Ag1 Mo6 (100) (Fmmm) (7.8 Å thick) was studied in PBEsol, where its work function φ equals 4.13 eV.

A neutral Ga-on-In antisite defect in B1 Ga1 In2 Sb4 (Pmm2) (cell size N_atoms = 32) was studied in HSE06, where its DOS within ~0.4 eV of E_F equals 0.026 states/eV per atom.

Within HISS, Co3 Zn1 (R-3m) is found to have a calculated E_gap of 0.00 eV.

ordered AlAs0.75Sb0.25 (Cm) was studied in r2SCAN, where its unit-cell edge length a equals 13.47 Å, its lattice parameter b equals 8.185 Å, its unit cell dimension c equals 9.776 Å and its conventional-cell β equals 133.5 °.

The (010) surface of In2ZrF6 (C2/m) (15.5 Å film) was studied in HSE06, where its mean nearest-neighbour distance equals 2.101 Å, its geometric slab thickness excluding atomic radii equals 14.19 Å and its shortest interatomic distance d_min equals 1.939 Å.

Ag1 In1 Se1 Te1 (Cc) was studied in r2SCAN, where its formation enthalpy equals -0.45 eV/atom.

Within HSE06, a neutral vanadium vacancy (next to 8 V) in Ru1 V3 (Fm-3m) (cell size N_atoms = 32) is found to have a DOS within ~0.4 eV of E_F of 0.566 states/eV per atom.

Ag2 Ba1 Ga4 Pd1 (10-10) (R-3m) (3.8 Å thick) was studied in HSE06, where its work function φ equals 3.79 eV.